r2SCAN predicts that a Zn atom (bonded to 4 O at 1.87 to 2.23 Å) in reduced-density amorphous InGaZnO$_{4}$ (ρ = 5.24 g cm⁻³) (pristine, quenched model 7) (remark: such values missed their lab check; a learned potential made the glass) has a nuclear quadrupole coupling constant C_Q of ⁶⁷Zn of -31.6 MHz and an EFG asymmetry parameter η of 0.86.